Within DD-PBE0 on HSE06 geometries, Bi substituting for Ti (Bi$_\text{Ti}$) in anatase (titanium dioxide) (charge 0, spin 1/2, about D2d symmetry, nucleus: Ti with 6 O at 1.93 to 1.97 Å, 3.17 Å from the atom with the most spin, mean of 4 alike) (remark: this charge is never the stable one) is found to have an isotropic HFCC of titanium-47 of 2.21 MHz, a dipolar hyperfine constant T for ⁴⁷Ti (A∥ = a$_{iso}$ + 2T) of 0.36 MHz, an e²qQ/h of ⁴⁷Ti of 15.3 MHz and a ∫(ρ↑ − ρ↓) dV over the atom's Voronoi cell of 0.015 electrons.